DFT results

formula & case & functional & remark & intrinsic-atomic-orbital (IAO) charge of Al (ground state) [e] \\
\hline
amorphous HfO$_2$ film on amorphous Al$_2$O$_3$ & Al atom (bonded to 5 O at 1.78 to 1.98 Å; 6.4 Å from the defect's centre; 2.1 Å into the amorphous Al2O3 from the interface) at interstitial H (charge -1; 2.3 Å into the amorphous HfO2 from the interface) in a stack & HSE06 hybrid DFT & one small model of the interface & 1.30 \\